Simulation summary

[LDA] 3R-AgInO2, Cd at the In position (Cd_In), 1 of 7 replaced: maximum spin magnetic moment on a single atom = 0.079 μ_B
[vdW-DF3-opt1] Zr4Nb2C3N3 [C2/m], Hf at the Zr position (Hf_Zr), 1 of 12 replaced: density of states within about 0.4 eV of the Fermi energy = 0.266 states/eV per atom
[HSE06] Zn6S5Se [C222], Ga at the Zn position (Ga_Zn) (next to 4 S), 1 of 12 replaced: calculated widest DOS gap near the Fermi level EF = 2.450 eV, calculated electronic gap between occupied and empty levels = 0.000 eV
[optB88-vdW] Hf-Pd-Cu compound HfPdCu [P4/nmm], Ag at the Pd position (Ag_Pd), 1 of 8 replaced: density of states within about 0.4 eV of the Fermi energy = 0.337 states/eV per atom
[HSE06] ErH3O3 [P6_3/m] (remark: not the ground state): maximum spin magnetic moment on a single atom = 2.959 μ_B
[r2SCAN] ZnMoF6 (zinc molybdenum fluoride) [C2/m]: calculated Eg = 0.5 eV
[r2SCAN+D3(BJ)-ATM] Mg-Sc-Ga compound MgScGa [P-62m], (10-10) face, film thickness 6.0 Å: calculated Eg = 0.0 eV
[HSEsol] ordered Zr0.5Ti0.5SeTe, Sc at the Zr position (Sc_Zr) in a sheet, 1 of 12 replaced (remark: doubtful): electron affinity (EA) = 5.1 eV
[PBEsol] Mo-Pt-Pd compound MoPt3Pd3 [P6_3/m]: volume = 15 Å3/atom
[HSE12s] ScHfP2 [R-3m], (10-10) surface, 10.6 Å film (remark: doubtful: it includes the strain energy of another functional's geometry): specific surface energy = 2.2 J m-2
[PBEsol] Cu-Al compound CuAl6 [I4/mmm], (101) face, film thickness 8.4 Å: work function = 3.9 eV
[HSE06] La2AlGa [Cmcm]: calculated Eg = 0.0 eV
[PET-OMat-S (machine-learned potential)] SrPt4ZnSb [P-1], neutral Pt vacancy (4-fold site), 42-atom cell, from the pure elements: E_form = 0.4 eV
[HISS] Mo2VO6 [P42/mnm], (001) surface, 4.2 Å film (remark: doubtful: this k-mesh is coarse for a metal): electron affinity (EA) = 3.9 eV
[r2SCAN] Sc-Cu compound ScCu5 [F-43m]: calculated Eg = 0.0 eV
[r2SCAN] Sr-Pt-Ga compound Sr4Pt3Ga [Pmm2]: a-axis length = 4.391 Å, lattice parameter b = 4.444 Å, c lattice constant = 11.37 Å